First-principles data

| Crystal | Space group | System | Functional | Remark | Result |
|---|---|---|---|---|---|
| Ta2Si | I4/mcm | - | PBEsol | - | electronic DOS in a window of about ±0.2 eV centered on the Fermi energy 0.553 states/eV per atom |
| bcc Fe | - | (001) surface plane, slab thickness = 4.3 Å | PBE | - | electronic DOS in a window of about ±0.2 eV centered on the Fermi energy 1.201 states/eV per atom; spin polarization near the Fermi level -67.29 %; largest single-site spin moment (m_max) 2.891 μB |
| LiBeIrCu | F-43m | - | LDA (VWN) | doubtful | electronic DOS in a window of about ±0.2 eV centered on the Fermi energy 0.225 states/eV per atom |
| europium sulfide (EuS) | Fm-3m | (110) surface plane, slab thickness = 6.1 Å | PBEsol | - | electronic DOS in a window of about ±0.2 eV centered on the Fermi energy 1.691 states/eV per atom; spin polarization near the Fermi level 99.97 %; largest single-site spin moment (m_max) 6.657 μB |
| intermetallic Mo2Re | Fmmm | (100) surface plane, slab thickness = 6.2 Å | PBEsol | - | electronic DOS in a window of about ±0.2 eV centered on the Fermi energy 0.618 states/eV per atom |
| MnP-type NiSi | - | (001) surface plane, slab thickness = 11.2 Å | LDA | - | electronic DOS in a window of about ±0.2 eV centered on the Fermi energy 0.410 states/eV per atom |
| MoPt2-type VNi2 | - | (001) surface plane, slab thickness = 7.5 Å | revPBE | - | electronic DOS in a window of about ±0.2 eV centered on the Fermi energy 1.421 states/eV per atom |
| hafnium zirconium nitride (Hf3ZrN4) | Imm2 | (100) surface plane, slab thickness = 7.9 Å | PBE | - | electronic DOS in a window of about ±0.2 eV centered on the Fermi energy 0.574 states/eV per atom |
| PdNiGeSi | Pmn21 | (100) surface plane, slab thickness = 5.2 Å | BLYP | doubtful | electronic DOS in a window of about ±0.2 eV centered on the Fermi energy 0.416 states/eV per atom |
| intermetallic TiMoFe2 | P4/mmm | (110) surface plane, slab thickness = 8.3 Å | LDA | - | electronic DOS in a window of about ±0.2 eV centered on the Fermi energy 1.194 states/eV per atom; spin polarization near the Fermi level -1.20 %; largest single-site spin moment (m_max) 0.433 μB |
| intermetallic WMo | Cmmm | (100) surface plane, slab thickness = 4.7 Å | LDA | - | electronic DOS in a window of about ±0.2 eV centered on the Fermi energy 1.955 states/eV per atom |
| Ge3C | P3m1 | (11-20) surface, 3.6 Å film | PBEsol | - | electronic DOS in a window of about ±0.2 eV centered on the Fermi energy 0.428 states/eV per atom |
| iron nickel boride (FeNi3B4) | Amm2 | - | PBEsol | - | electronic DOS in a window of about ±0.2 eV centered on the Fermi energy 0.414 states/eV per atom; spin polarization near the Fermi level -13.67 %; largest single-site spin moment (m_max) 0.737 μB |
| lutetium nickel germanide (LuNi2Ge2) | I4/mmm | (100) surface plane, slab thickness = 8.1 Å | PBE | - | electronic DOS in a window of about ±0.2 eV centered on the Fermi energy 0.613 states/eV per atom |
| intermetallic RuPb2 | P42/mnm | (100) surface plane, slab thickness = 6.7 Å | PW91 | - | electronic DOS in a window of about ±0.2 eV centered on the Fermi energy 0.570 states/eV per atom |
| intermetallic CoNi4Al5 | P4/m | (110) surface plane, slab thickness = 4.6 Å | PBE | - | electronic DOS in a window of about ±0.2 eV centered on the Fermi energy 0.646 states/eV per atom; spin polarization near the Fermi level 2.66 %; largest single-site spin moment (m_max) 0.181 μB |
| Co | Fm-3m | (111) surface plane, slab thickness = 8.1 Å | PBEsol | - | electronic DOS in a window of about ±0.2 eV centered on the Fermi energy 0.843 states/eV per atom; spin polarization near the Fermi level -63.83 %; largest single-site spin moment (m_max) 1.742 μB |
| intermetallic CoFe | Pm-3m | - | PBE | doubtful | electronic DOS in a window of about ±0.2 eV centered on the Fermi energy 3.305 states/eV per atom; average v_F 1.637 10⁵ m/s |
| intermetallic CuAl5 | - | slab cut parallel to the (001) plane, ~13 Å slab cut parallel to the {111} planes of the cubic parent structure | r2SCAN | - | electronic DOS in a window of about ±0.2 eV centered on the Fermi energy 0.345 states/eV per atom |
| intermetallic TiPt | - | slab cut parallel to the (100) plane, approximately 9 Å thick, with Ni on the outermost Pt sites | PBE | - | electronic DOS in a window of about ±0.2 eV centered on the Fermi energy 1.283 states/eV per atom |
| CsCl-type CoSi | Pm-3m | - | PBEsol | - | electronic DOS in a window of about ±0.2 eV centered on the Fermi energy 0.880 states/eV per atom; average v_F 2.439 10⁵ m/s; spin polarization near the Fermi level -54.90 %; largest single-site spin moment (m_max) 0.506 μB |
| Cu | Fm-3m | (111) surface, 10.3 Å film | PBE | - | electronic DOS in a window of about ±0.2 eV centered on the Fermi energy 0.316 states/eV per atom |
| intermetallic AlCu | P-6m2 | (11-20) surface plane, slab thickness = 9.8 Å | LDA | - | electronic DOS in a window of about ±0.2 eV centered on the Fermi energy 0.281 states/eV per atom |
| CoNiSbI | P3m1 | - | PBE | - | electronic DOS in a window of about ±0.2 eV centered on the Fermi energy 0.775 states/eV per atom |
| intermetallic Pd2Ni3 | C2/m | - | PBE | - | electronic DOS in a window of about ±0.2 eV centered on the Fermi energy 1.613 states/eV per atom; spin polarization near the Fermi level -80.27 %; largest single-site spin moment (m_max) 0.775 μB |
| WCrSi4 | C2/m | - | rev-vdW-DF2 | - | electronic DOS in a window of about ±0.2 eV centered on the Fermi energy 0.121 states/eV per atom |
| intermetallic AgCuSn | I4/mmm | (001) surface plane, slab thickness = 19.9 Å | PBEsol | doubtful | electronic DOS in a window of about ±0.2 eV centered on the Fermi energy 0.361 states/eV per atom |
| β-MoB | Cmcm | - | WC | - | electronic DOS in a window of about ±0.2 eV centered on the Fermi energy 0.456 states/eV per atom; average v_F 5.748 10⁵ m/s |
| intermetallic LaIn3 | Pm-3m | - | revPBE | - | electronic DOS in a window of about ±0.2 eV centered on the Fermi energy 0.512 states/eV per atom |
| titanium vanadium sulfide (TiVS2) | Pmc21 | (010) surface plane, slab thickness = 11.6 Å | LDA | - | electronic DOS in a window of about ±0.2 eV centered on the Fermi energy 0.649 states/eV per atom |
| NaLiGaH2 | - | (110) film, about 8 Å thick (on the ordered crystal's own axes) | PBE | doubtful | electronic DOS in a window of about ±0.2 eV centered on the Fermi energy 0.094 states/eV per atom |
| intermetallic TiNbRu4Al2 | R-3m | (10-10) surface plane, slab thickness = 3.7 Å | r2SCAN | - | electronic DOS in a window of about ±0.2 eV centered on the Fermi energy 0.808 states/eV per atom |